Calculated properties

PBEsol predicts that a neutral V_Ba center (site 1 of 3) in Ba5Sr4Ca4 (space group P-1) (26-atom cell, from the pure elements) has an E_form of 1.02 eV.
BEEF-vdW predicts that Hg substituting for In in InGa2 (space group Fd-3m) (1 in 8) (remark: doubtful) has a density of states within about 0.4 eV of the Fermi energy of 0.468 states/eV per atom.
PBEsol predicts that W substituting for Ti in TiMn3Ir2Al2 (space group P-4m2) (1 in 4) (remark: doubtful) has a ΔE_sub of 1.36 eV.
r2SCAN+rVV10 predicts that a neutral Cl_Mn center in cesium manganese chloride (space group Pm-3m) (30-atom cell) has a net spin magnetization integrated over the cell of 2 μ_B and a maximum spin magnetic moment on a single atom of 4.459 μ_B.
HSE06 predicts that AgBi2S3F(010) surface (space group P21/m) (7.9 Å film) has a theoretical band-gap energy of 2.17 eV.
AM05 predicts that the (100) surface of Na2BaSiSe4 (space group I-42m) (11.1 Å film) (remark: doubtful: it includes the strain energy of another functional's geometry) has an E_surf of 0.31 J/m².
PBEsol predicts that a neutral Fe_Pd center in VFePtPd (space group I-4m2) (32-atom cell) (remark: doubtful) has a density of states within about 0.4 eV of the Fermi energy of 0.921 states/eV per atom, a spin polarisation near the Fermi level of -54.60 %, a net spin magnetization integrated over the cell of 13.99 μ_B and a maximum spin magnetic moment on a single atom of 2.548 μ_B.
HSE06 predicts that CaMg5As4(11-20) surface (space group P-3m1) (8.6 Å film) has a nearest-neighbor distance averaged over all atoms of 2.654 Å, a z_max − z_min of the slab's atomic positions of 6.784 Å and a separation of the closest pair of atoms of 2.589 Å.